DFT results

formula  case  theory  remark  result
alpha-polonium (2 1 0) surface  terminated by a half-occupied layer of Po over Po  r2SCAN+rVV10  -  electron work function 4.58 eV
zincblende boron monoarsenide  diffusion of interstitial helium, charge state 0  r2SCAN meta-GGA  this method missed its lab check  migration energy Em for 3D transport 1.27 eV